AuTa2S4 in #44 by DFT (r2SCAN) => colour CIELAB (L*) 60, colour CIELAB (a*) 7, colour CIELAB (b*) -1, colour CIELAB (C*) 7
ScNbSb in #62 by DFT (r2SCAN) => colour CIELAB (L*) 75, colour CIELAB (a*) 1, colour CIELAB (b*) 2, colour CIELAB (C*) 2
LaMg2Ag2Sn2 in #166 by DFT (r2SCAN) => colour CIELAB (L*) 76, colour CIELAB (a*) 2, colour CIELAB (b*) -5, colour CIELAB (C*) 5
Ho2CdGe2 in #127 by DFT (r2SCAN) => colour CIELAB (L*) 76, colour CIELAB (a*) -2, colour CIELAB (b*) -1, colour CIELAB (C*) 2
Sr2YIrO6 in #225 by DFT (r2SCAN) => colour CIELAB (L*) 47, colour CIELAB (a*) -3, colour CIELAB (b*) -11, colour CIELAB (C*) 12
EuAuP in P63/mmc by DFT (r2SCAN) => colour CIELAB (L*) 71, colour CIELAB (a*) -3, colour CIELAB (b*) -1, colour CIELAB (C*) 3
Sr2Au7Sb in #115 by DFT (r2SCAN) => colour CIELAB (L*) 79, colour CIELAB (a*) 4, colour CIELAB (b*) 9, colour CIELAB (C*) 10
YCuPO in #129 by DFT (r2SCAN) => colour CIELAB (L*) 55, colour CIELAB (a*) -6, colour CIELAB (b*) 3, colour CIELAB (C*) 7
ZrSnBi in P4/nmm by r2SCAN+rVV10 => colour CIELAB (L*) 76, colour CIELAB (a*) -1, colour CIELAB (b*) -2, colour CIELAB (C*) 2
LaY3Au4 in #166 by DFT (r2SCAN) => colour CIELAB (L*) 74, colour CIELAB (a*) 3, colour CIELAB (b*) 1, colour CIELAB (C*) 4
Mn3CP in Cmcm by DFT (r2SCAN) => colour CIELAB (L*) 77, colour CIELAB (a*) -1, colour CIELAB (b*) 4, colour CIELAB (C*) 4
YRhSi2 in Cmcm by DFT (r2SCAN) => colour CIELAB (L*) 74, colour CIELAB (a*) 0.00, colour CIELAB (b*) 4, colour CIELAB (C*) 4
Zr6In5Sn in #71 by DFT (r2SCAN) => colour CIELAB (L*) 74, colour CIELAB (a*) 3, colour CIELAB (b*) 1, colour CIELAB (C*) 3
Ni5AuGa4 in #123 by DFT (r2SCAN) => colour CIELAB (L*) 76, colour CIELAB (a*) 3, colour CIELAB (b*) 8, colour CIELAB (C*) 8
CaRuPF in P4/nmm by DFT (r2SCAN) => colour CIELAB (L*) 71, colour CIELAB (a*) -3, colour CIELAB (b*) 4, colour CIELAB (C*) 5
LaGa2 in #191 by DFT (r2SCAN) => colour CIELAB (L*) 72, colour CIELAB (a*) 2, colour CIELAB (b*) -4, colour CIELAB (C*) 4
Mg2Ag3Ga4 in #12 by DFT (r2SCAN) => colour CIELAB (L*) 90, colour CIELAB (a*) 2, colour CIELAB (b*) 0.00, colour CIELAB (C*) 2
Cu9Ga2Al in #123 by DFT (r2SCAN) => colour CIELAB (L*) 81, colour CIELAB (a*) 5, colour CIELAB (b*) 1, colour CIELAB (C*) 5
Ni2IrAu in #123 by DFT (r2SCAN) => colour CIELAB (L*) 87, colour CIELAB (a*) 2, colour CIELAB (b*) 5, colour CIELAB (C*) 5
EuRu2Ge2 in #139 by DFT (r2SCAN) => colour CIELAB (L*) 72, colour CIELAB (a*) 0.00, colour CIELAB (b*) 2, colour CIELAB (C*) 2
SrCo4Si6 in #121 by DFT (r2SCAN) => colour CIELAB (L*) 75, colour CIELAB (a*) -1, colour CIELAB (b*) -2, colour CIELAB (C*) 2
Au4Zn5 in #12 by DFT (r2SCAN) => colour CIELAB (L*) 90, colour CIELAB (a*) -1, colour CIELAB (b*) 5, colour CIELAB (C*) 5
MoPt2Cu in #123 by DFT (r2SCAN) => colour CIELAB (L*) 82, colour CIELAB (a*) 1, colour CIELAB (b*) -4, colour CIELAB (C*) 4
VNi5Zn2 in #139 by DFT (r2SCAN) => colour CIELAB (L*) 87, colour CIELAB (a*) -2, colour CIELAB (b*) 1, colour CIELAB (C*) 2
ThPu2C2 in R-3m by DFT (r2SCAN) => colour CIELAB (L*) 73, colour CIELAB (a*) 4, colour CIELAB (b*) 7, colour CIELAB (C*) 8
TaNbB4 in #71 by DFT (r2SCAN) => colour CIELAB (L*) 87, colour CIELAB (a*) -2, colour CIELAB (b*) 3, colour CIELAB (C*) 3
CaPdAl in Pbcm by DFT (r2SCAN) => colour CIELAB (L*) 81, colour CIELAB (a*) -1, colour CIELAB (b*) 2, colour CIELAB (C*) 3
MgSn2Sb2 in #36 by r2SCAN+rVV10 => colour CIELAB (L*) 85, colour CIELAB (a*) -1, colour CIELAB (b*) -2, colour CIELAB (C*) 2
Hf2NbRu5B2 in #127 by DFT (r2SCAN) => colour CIELAB (L*) 79, colour CIELAB (a*) 0.00, colour CIELAB (b*) 0.00, colour CIELAB (C*) 0.00
Ga3Ge in #221 by DFT (r2SCAN) => colour CIELAB (L*) 97, colour CIELAB (a*) 0.00, colour CIELAB (b*) 1, colour CIELAB (C*) 1
HfZrMoPd in P4mm by DFT (r2SCAN) => colour CIELAB (L*) 79, colour CIELAB (a*) -1, colour CIELAB (b*) 2, colour CIELAB (C*) 3
Cu4Ag3 in #139 by DFT (r2SCAN) => colour CIELAB (L*) 88, colour CIELAB (a*) 4, colour CIELAB (b*) 7, colour CIELAB (C*) 8